Simulation summary

Compound  Case  Method  Remark  log₁₀ of the upper-bound high-pressure-limit rate coefficient in s⁻¹ at 200 °C  log₁₀ of the upper-bound high-pressure-limit rate coefficient in s⁻¹ at 300 °C  log₁₀ of the upper-bound high-pressure-limit rate coefficient in s⁻¹ at 400 °C
the gas-phase reaction AlCl2(OSiH3) → AlCl2 + OSiH3  -  a collision-limit estimate on CCSD(T)//PBE0-D3(BJ)  not checked against measurements  -43.8  -33.0  -25.3
gas-phase reaction AlEt3(NH2Me) → AlEt3 + MeNH2  -  a collision-limit estimate on ωB97M(2)//PBE0-D3(BJ)  not checked against measurements  6.1  8.3  9.7
gas-phase reaction HfPh(OMe)3 → Hf(OMe)3 + Ph  -  a collision-limit estimate on PBE0-D3(BJ)  not checked against measurements  -18.4  -11.6  -6.8
gas-phase reaction YCp2(OiPr) → YCp2 + OiPr  -  a collision-limit estimate on ωB97M-V//PBE0-D3(BJ)  not checked against measurements  -35.0  -25.5  -18.8
gas-phase reaction HfCl3(dmp) → HfCl3 + dmp  dmp: 3-dimethylaminopropyl  a collision-limit estimate on CCSD(T)//PBE0-D3(BJ)  not checked against measurements  -23.5  -15.7  -10.3
the gas-phase reaction YCp2Br → YCp2 + Br  -  a collision-limit estimate on CCSD(T)//PBE0-D3(BJ)  not checked against measurements; the program warned about an electronic state  -35.0  -25.7  -19.3
gas-phase reaction BH3(NHMe2) → BH3 + HNMe2  -  a collision-limit estimate on r2SCAN-D4//PBE0-D3(BJ)  not checked against measurements  0.6  3.6  5.8
gas-phase reaction PCl2(NiPr2) → PCl2 + NiPr2  -  a collision-limit estimate on ωB97M-V//PBE0-D3(BJ)  not checked against measurements  -13.3  -7.5  -3.4